First-principles data

Crystal & Space group & System & experiment & Functional & Remark & Result \\
\hline
SrAl5Ga & #99 & - & - & r²SCAN & - & DOS within ~0.4 eV of E_F 0.281 states/eV per atom \\
MgLa4N & #2 & carbon replacing nitrogen, substitution level 1/6 & - & GGA-PBEsol & - & DOS within ~0.4 eV of E_F 1.017 states/eV per atom \\
Zr2MnIr2NiAl2 & P-4m2 & Mo substituting for Zr, 1 in 8 & - & GGA-PBEsol & - & DOS within ~0.4 eV of E_F 0.497 states/eV per atom \\
SrCd2Ge2 & #139 & neutral cadmium-on-germanium antisite defect, 25-site supercell & - & r2SCAN+SOC & - & DOS within ~0.4 eV of E_F 0.272 states/eV per atom \\
CsCl-type iron monosilicide & - & rhenium replacing iron, substitution level 1/16 & - & r²SCAN & - & DOS within ~0.4 eV of E_F 0.161 states/eV per atom \\
Ta3Nb5C6Si2 & P3m1 & W substituting for Ta (site 3 of 3), 11.1% W & - & r²SCAN & doubtful & DOS within ~0.4 eV of E_F 0.383 states/eV per atom \\
Ti2GaN MAX phase & - & tantalum replacing titanium, substitution level 1/16 & - & N12 & - & DOS within ~0.4 eV of E_F 0.455 states/eV per atom \\
HfCoIn5 & #123 & neutral indium vacancy (11-fold site), 28-site supercell & - & GGA-PBEsol & - & DOS within ~0.4 eV of E_F 0.455 states/eV per atom \\
Sr3Mg4La & #123 & sodium replacing strontium (8-fold site), substitution level 1/12 & - & r2SCAN-L & - & DOS within ~0.4 eV of E_F 0.952 states/eV per atom \\
Ag4Al7 & #1 & - & - & DFT-LDA & - & DOS within ~0.4 eV of E_F 0.312 states/eV per atom \\
MoNi2Al & P4/mmm & - & - & N12 & - & DOS within ~0.4 eV of E_F 0.759 states/eV per atom \\
L12 Fe3Ga & Pm-3m & Be substituting for Fe, 16.7% Be & - & r²SCAN & - & DOS within ~0.4 eV of E_F 0.463 states/eV per atom; spin polarisation in the vicinity of the Fermi level -23.59 %; net spin magnetic moment per cell 11.65 μ_B; highest spin moment of any atom 2.478 μ_B \\
TiIr3 & #194 & niobium replacing titanium, substitution level 1/6 & - & GGA-PBEsol & - & DOS within ~0.4 eV of E_F 0.789 states/eV per atom \\
Y4InSe3 & I4/mmm & - & - & HSE & - & DOS within ~0.4 eV of E_F 0.240 states/eV per atom \\
Rh2AgGa2 & P4/mbm & neutral Rh-on-Ag antisite, 30-atom cell & - & vdW-DF3-opt1 & - & DOS within ~0.4 eV of E_F 0.447 states/eV per atom \\
ZrPd2Sb & #194 & gallium replacing antimony, substitution level 1/8 & - & DFT-LDA & - & DOS within ~0.4 eV of E_F 0.553 states/eV per atom \\
tetra-auricupride (AuCu) & - & - & - & rev-vdW-DF2 & - & DOS within ~0.4 eV of E_F 0.295 states/eV per atom \\
HfCo2 & #227 & neutral cobalt vacancy, 24-site supercell & - & optB88-vdW & - & DOS within ~0.4 eV of E_F 1.322 states/eV per atom; spin polarisation in the vicinity of the Fermi level -11.50 %; net spin magnetic moment per cell 3.569 μ_B; highest spin moment of any atom 0.303 μ_B \\
Zr5Ga2Sb & #69 & tin replacing antimony, substitution level 1/4 & - & DFT-LDA & - & DOS within ~0.4 eV of E_F 1.173 states/eV per atom \\
tricopper silicide & #59 & - & - & GGA-PBEsol & - & DOS within ~0.4 eV of E_F 0.263 states/eV per atom \\
TaIr & #51 & vanadium replacing iridium (site 2 of 2), with 16.7% vanadium & - & HSE & - & DOS within ~0.4 eV of E_F 0.507 states/eV per atom \\
manganese aluminum & #221 & - & MnAl (τ, P4/mmm): ordered moment = 1.94 μB (for Mn) & OFR2 & - & DOS within ~0.4 eV of E_F 0.732 states/eV per atom; spin polarisation in the vicinity of the Fermi level -21.57 %; highest spin moment of any atom 2.952 μ_B \\
MgY2Ni & P4/mmm & neutral Mg-on-Ni antisite, 32-atom cell & - & HSE & - & DOS within ~0.4 eV of E_F 0.568 states/eV per atom \\
Sr3Cu2O7 & #139 & barium replacing strontium (9-fold site), substitution level 1/12 & - & HSE & - & DOS within ~0.4 eV of E_F 0.147 states/eV per atom \\